DFT results

According to r²SCAN+D3(BJ)-ATM, a V_Zr (q = 0) center (site 2 of 2) in hafnium zirconium molybdenum carbide (Hf2Zr2MoC5) in No. 160 (30-atom host supercell, chemical potentials taken from the elemental phases) has a formation energy of 9.54 eV.
According to HSE06, a V_Se (q = 0) center (site 2 of 2) in ordered CdSe0.6Te0.4 in No. 119 (30-atom host supercell, chemical potentials taken from the elemental phases) (remark: doubtful: it includes the strain energy of another functional's geometry) has a formation energy of 2.78 eV.
According to LDA, a V_Te (q = 0) center in MoS3TeW in No. 160 (54-atom host supercell, chemical potentials taken from the elemental phases) (remark: doubtful: it includes the strain energy of another functional's geometry) has a formation energy of 1.32 eV.
At the PET-MAD-S 1.6 (machine-learned potential) level, a C_i (q = 0) center in A15 GeMo3 in No. 223 (32-atom supercell, Ge-rich conditions) shows a formation energy of 3.45 eV.
At the LDA level, a V_Mo (q = 0) center in MoS3SeTi in No. 160 (24-atom host supercell, chemical potentials taken from the elemental phases) (remark: doubtful: it includes the strain energy of another functional's geometry) shows a formation energy of 5.66 eV.
At the SevenNet-0 (machine-learned potential) level, an Y_i (q = 0) center in yttrium platinum germanide (Y3Pt4Ge4) in No. 12 (33-atom host supercell, chemical potentials taken from the elemental phases) shows a formation energy of 1.51 eV.
According to PET-OMAD-S (machine-learned potential), a La_i (q = 0) center in lanthanum platinum palladium boride (La2Pt2Pd4B) in No. 139 (36-atom host supercell, chemical potentials taken from the elemental phases) has a formation energy of 1.06 eV.
According to PET-OMat-S (machine-learned potential), a V_Na (q = 0) center (site 2 of 2) in BeGeNa2Se4 in No. 82 (32-atom host supercell, chemical potentials taken from the elemental phases) has a formation energy of 2.25 eV.
At the HSE06 level, a Te_Hf (q = 0) center in CHfTeZr in No. 186 (32-atom host supercell, chemical potentials taken from the elemental phases) (remark: doubtful: it includes the strain energy of another functional's geometry) shows a formation energy of 5.84 eV.
At the optB88-vdW level, a V_Au (q = 0) center in cobalt gold sulfide (Co2AuS4) in No. 141 (28-atom host supercell, chemical potentials taken from the elemental phases) (remark: doubtful: it includes the strain energy of another functional's geometry) shows a formation energy of 0.58 eV.
At the HSE06+D3(BJ) level, a V_O (q = 0) center (site 3 of 3) in O8PtS2 in No. 12 (33-atom host supercell, chemical potentials taken from the elemental phases) (remark: doubtful: it includes the strain energy of another functional's geometry) shows a formation energy of 2.48 eV.
At the r2SCAN level, a neutral S vacancy (next to 1 Ta and 2 Zr) in ZrTa2MoS8 in Pmm2 (24-atom cell, from the pure elements) (remark: doubtful: it includes the strain energy of another functional's geometry) shows a formation energy of 2.40 eV.
At the PET-OMat-S (machine-learned potential) level, a neutral S vacancy (next to 3 Ta) in Hf2TaS2Se4 in P3m1 (36-atom cell, from the pure elements) (remark: doubtful: it includes the strain energy of another functional's geometry) shows a formation energy of 2.50 eV.
According to HSE06, a neutral Pd vacancy (next to 2 Au, 8 Pd and 2 Sn) in Pd8AuSn2 in Immm (33-atom cell, from the pure elements) (remark: doubtful: it includes the strain energy of another functional's geometry) has a formation energy of 1.26 eV.
At the PBEsol+SOC level, a neutral H interstitial in Ta2NbMoB4 in Amm2 (24-atom cell, from the pure elements) shows a formation energy of 0.70 eV.
According to HSE06, a C_i (q = 0) center in intermetallic LaAu2AgAl2 in No. 164 (24-atom host supercell, chemical potentials taken from the elemental phases) (remark: doubtful: it includes the strain energy of another functional's geometry) has a formation energy of 1.68 eV.
At the r2SCAN level, a Ni_Al (q = 0) center (next to 3 Ni) in intermetallic NiAgAl3 in No. 160 (35-atom host supercell, chemical potentials taken from the elemental phases) shows a formation energy of -0.06 eV.
According to SevenNet-l3i5+D3(BJ) (machine-learned potential), a V_In (q = 0) center (site 3 of 3) in Al3As5In3P in No. 1 (36-atom host supercell, chemical potentials taken from the elemental phases) has a formation energy of 1.71 eV.
According to PBEsol, a neutral S vacancy (next to 1 Hf, 1 Sn and 1 Zr) in HfZrSn2S8 in C2/m (24-atom cell, from the pure elements) has a formation energy of 1.60 eV.
According to r²SCAN+SOC, a H_i (q = 0) center in As2Ga3InP2 in No. 115 (32-atom host supercell, chemical potentials taken from the elemental phases) has a formation energy of 1.84 eV.
According to PET-OMat-S (machine-learned potential), a V_In (q = 0) center in ordered Ag3In0.5Al0.5 in No. 148 (32-atom host supercell, chemical potentials taken from the elemental phases) has a formation energy of 1.08 eV.
According to r²SCAN+SOC, a neutral Pd vacancy (next to 2 Cu, 6 In and 6 Pd) in Pd6CuIn5 in C2/m (24-atom cell, from the pure elements) (remark: doubtful: it includes the strain energy of another functional's geometry) has a formation energy of 0.86 eV.
According to r²SCAN+SOC, a Zn_i (q = 0) center in ordered Ba0.5Sr0.5Zn in No. 160 (28-atom host supercell, chemical potentials taken from the elemental phases) has a formation energy of 0.03 eV.
According to optPBE-vdW, a N_Ni (q = 0) center in tungsten nickel nitride (W3Ni2N) in No. 213 (24-atom host supercell, chemical potentials taken from the elemental phases) (remark: doubtful: it includes the strain energy of another functional's geometry) has a formation energy of 3.28 eV.
At the PBEsol level, a C_i (q = 0) center in intermetallic MgCu9In2 in No. 12 (36-atom host supercell, chemical potentials taken from the elemental phases) shows a formation energy of 2.40 eV.
According to r²SCAN+SOC, a V_In (q = 0) center (10-fold site) in intermetallic Au3In4 in No. 12 (28-atom supercell, Au-rich conditions) (remark: doubtful: it includes the strain energy of another functional's geometry) has a formation energy of 0.54 eV.
According to HSE06, a V_I (q = 0) center (site 1 of 2) in sodium thallium bismuth iodide (Na2TlBiI6) in No. 146 (30-atom host supercell, chemical potentials taken from the elemental phases) (remark: doubtful: it includes the strain energy of another functional's geometry) has a formation energy of 1.99 eV.
At the rev-vdW-DF2 level, a neutral Pt vacancy (next to 10 Pt and 2 Sb) in Pt7Sb in Fm-3m (32-atom cell, Pt-rich) (remark: doubtful: it includes the strain energy of another functional's geometry) shows a formation energy of 0.26 eV.
At the PET-OMat-S (machine-learned potential) level, a v_S (q = 0) center (6-fold site) in sodium niobium vanadium sulfide (Na2NbVS4) in No. 187 (32-atom host supercell, chemical potentials taken from the elemental phases) shows a formation energy of 3.87 eV.
At the r2SCAN level, a Hg_Cd (q = 0) center (site 3 of 5) in cadmium mercury selenide (Cd5Hg2Se7) in No. 1 (28-atom host supercell, chemical potentials taken from the elemental phases) shows a formation energy of 1.04 eV.
According to PET-MAD-S 1.6 (machine-learned potential), a neutral Si interstitial in Sc2SiS in Cmcm (32-atom cell, from the pure elements) has a formation energy of 4.17 eV.
At the HSE06 level, a V_Co (q = 0) center in manganese cobalt germanide (MnCoGe) in No. 157 (27-atom host supercell, chemical potentials taken from the elemental phases) (remark: doubtful: it includes the strain energy of another functional's geometry) shows a formation energy of 0.98 eV.